First-principles data

crystal	space group	method	remark	highest-frequency Γ mode without LO–TO splitting [1/cm]
HgSr₂PAs	Cmc2₁	r²SCAN	without LO-TO splitting	240